Computed values

(101)-oriented CaPd4In2 surface (No. 140), 11.6-Å-thick slab by PET-OMat-S (machine-learned potential) => E_surf 0.97 J/m^2
InGa3N4 (Pmm2), neutral N vacancy (next to 2 Ga and 2 In), 32-atom cell by LDA (remark: doubtful) => total magnetic moment per cell 0.041 μB, largest local spin magnetic moment μ_spin 0.004 μB
InGaAl3Sb5 (Imm2) by PBEsol+D3(BJ) (remark: doubtful: it includes the strain energy of another functional's geometry) => formation energy -0.01 eV atom⁻¹
HfZrS4 (C2/c) by rVV10 => formation energy -1.70 eV atom⁻¹
Nb4W3, thin film exposing the (0001) face, ~13 Å slab cut parallel to {111} of the cubic parent structure, with V occupying the outermost W sites by GGA-PBEsol => average DOS within approximately ±0.2 eV of the Fermi level 0.898 states/eV per atom, near-EF spin polarization 1.99 %, largest local spin magnetic moment μ_spin 0.765 μB
ZrAuGa (P-6m2), (11-20) surface, 8.7 Å film by r²SCAN => average DOS within approximately ±0.2 eV of the Fermi level 0.669 states/eV per atom
ordered Mg0.75Cd0.25O (No. 31), Cu-for-Cd substitution (Cu_Cd), on 1 of 4 sublattice sites by GGA-PBEsol => total magnetic moment per cell 1 μB, largest local spin magnetic moment μ_spin 0.601 μB
MgYSn2 (I-42m) by LAK => average DOS within approximately ±0.4 eV of the Fermi level 0.255 states/eV per atom
(11-20)-oriented Co2NiAl4 surface (No. 160), 4.1-Å-thick slab by AM05 (remark: doubtful: it includes the strain energy of another functional's geometry) => E_surf 2.11 J/m^2
La5Ir2Sb (No. 69) by r²SCAN => average DOS within approximately ±0.4 eV of the Fermi level 0.861 states/eV per atom
MgPtIn (No. 107) by MACE-MPA-0 (machine-learned potential) => min. optical phonon freq. at Γ (imag. as negative) 93.75 cm⁻¹
Mn2Co3Ge (No. 164), Al-for-Ge substitution (Al_Ge), on 1 of 6 sublattice sites by r²SCAN => substitution energy -0.41 eV
Y2ZnSb4 (No. 115), neutral Sb vacancy (V_Sb) (site 2 of 3), supercell of 28 atoms by HSE => average DOS within approximately ±0.4 eV of the Fermi level 0.281 states/eV per atom
SrMg6Ga2 (No. 123) by r²SCAN => average DOS within approximately ±0.4 eV of the Fermi level 0.369 states/eV per atom
BaNb5O8 (No. 83), neutral Nb vacancy (V_Nb) (4-fold site), supercell of 28 atoms by r²SCAN => mean outward relaxation of the nearest neighbours around the defect 0.015 Å, maximum host-atom displacement 0.112 Å
Nb3W3Mo2 (No. 71), neutral Nb-on-W antisite defect (Nb_W) (next to 4 Mo, 2 Nb and 2 W), supercell of 32 atoms by HSE => average DOS within approximately ±0.4 eV of the Fermi level 0.471 states/eV per atom